DFT results

Task: estimate the HSE06 result for Hᵢ in hexagonal boron nitride (at the measured lattice, charge 0, spin 1/2, about C3v symmetry, nucleus: B with 3 N at 1.44 to 1.45 Å, 2.43 Å from the atom with the most spin, mean of 3 alike) (remark: this charge is never the stable one).
Answer: ¹¹B quadrupolar coupling constant CQ 3.72 MHz, EFG asymmetry parameter η 0.07, N↑ − N↓ in the atom's Voronoi cell 0.003 electrons and site-projected net spin of p character (PAW sphere) 0.001 electrons

Q: What does HSE06 give for the B_{Si}-Mg_{Si} associate in alpha-quartz silica (charge -2, spin 1/2, about C1 symmetry, nucleus: B with 4 O at 1.44 to 1.47 Å, part of the defect, 1.47 Å from the atom with the most spin)?
A: The ¹¹B quadrupolar coupling constant CQ is -0.33 MHz, the EFG asymmetry parameter η is 0.63, the N↑ − N↓ in the atom's Voronoi cell is -0.012 electrons, the local s-channel spin population (PAW-sphere projection) is -0.005 electrons and the site-projected net spin of p character (PAW sphere) is -0.015 electrons.

Q: What does HSE06 give for Bᵢ in monoclinic hafnium oxide (P2₁/c) (charge 0, spin 1/2, about C1 symmetry, nucleus: B with 2 O at 1.48 to 1.50 Å and 3 Hf at 2.36 to 2.74 Å, part of the defect and with the most spin) (remark: this charge is never the stable one)?
A: The ¹¹B quadrupolar coupling constant CQ is -2.19 MHz, the EFG asymmetry parameter η is 0.21, the N↑ − N↓ in the atom's Voronoi cell is 0.415 electrons, the local s-channel spin population (PAW-sphere projection) is 0.026 electrons and the site-projected net spin of p character (PAW sphere) is 0.189 electrons.

Task: estimate the HSE06 result for the B_{Si}-Oᵢ associate in 4H-silicon carbide (P6₃mc) (4H polytype, charge 0, spin 1/2, on the hexagonal site of Si, about C1 symmetry, nucleus: B with 1 O at 1.38 Å and 2 C at 1.59 Å, part of the defect, 2.59 Å from the atom with the most spin).
Answer: ¹¹B quadrupolar coupling constant CQ 4.33 MHz, EFG asymmetry parameter η 0.35 and N↑ − N↓ in the atom's Voronoi cell 0.018 electrons

Q: What does r2SCAN on HSE06 geometries give for the B_{Ga}-B_{Ga} associate in gallium nitride (charge +1, spin 1/2, about C1 symmetry, nucleus: B with 3 N at 1.52 to 1.53 Å, part of the defect, 2.92 Å from the atom with the most spin)?
A: The ¹¹B quadrupolar coupling constant CQ is 3.59 MHz and the N↑ − N↓ in the atom's Voronoi cell is -0.001 electrons.

Task: estimate the HSE06 result for B_{Si} in beta-silicon nitride (charge 0, spin 1/2, about Cs symmetry, nucleus: B with 4 N at 1.57 to 1.74 Å, part of the defect, 1.74 Å from the atom with the most spin).
Answer: ¹¹B quadrupolar coupling constant CQ 1.25 MHz, EFG asymmetry parameter η 0.00, N↑ − N↓ in the atom's Voronoi cell -0.011 electrons, local s-channel spin population (PAW-sphere projection) -0.003 electrons and site-projected net spin of p character (PAW sphere) -0.011 electrons

Task: estimate the HSE06 result for B on Si's site in HfSiO4 (I41/amd) (charge 0, spin 1/2, about Cs symmetry, nucleus: B with 4 O at 1.45 to 1.63 Å, part of the defect, 1.63 Å from the atom with the most spin).
Answer: ¹¹B quadrupolar coupling constant CQ 1.76 MHz, EFG asymmetry parameter η 0.19, N↑ − N↓ in the atom's Voronoi cell -0.014 electrons, local s-channel spin population (PAW-sphere projection) -0.003 electrons and site-projected net spin of p character (PAW sphere) -0.012 electrons

Task: estimate the PBEsol on HSE06 geometries result for interstitial B in zinc-blende SiGe (F-43m) (an ordered alloy, charge 0, spin 1/2, about Cs symmetry, nucleus: B with 2 Si at 1.95 to 1.96 Å and 1 Ge at 1.98 Å, part of the defect, 1.98 Å from the atom with the most spin) (remark: this charge is never the stable one).
Answer: ¹¹B quadrupolar coupling constant CQ 4.05 MHz and N↑ − N↓ in the atom's Voronoi cell 0.015 electrons

Task: estimate the r2SCAN on HSE06 geometries result for interstitial B in diamond cubic Si (Fd-3m) (charge 0, spin 1/2, about Cs symmetry, nucleus: B with 4 Si at 1.98 to 2.14 Å, part of the defect and with the most spin) (remark: this charge is never the stable one).
Answer: ¹¹B quadrupolar coupling constant CQ -1.22 MHz and N↑ − N↓ in the atom's Voronoi cell 0.359 electrons

Q: What does r2SCAN on HSE06 geometries give for the B_{Si}-V_{O} associate in sinoite (disilicon dinitride oxide) (charge 0, spin 1/2, about C1 symmetry, nucleus: B with 3 N at 1.47 to 1.48 Å, part of the defect, 3.75 Å from the atom with the most spin)?
A: The ¹¹B quadrupolar coupling constant CQ is 3.32 MHz and the N↑ − N↓ in the atom's Voronoi cell is 0.022 electrons.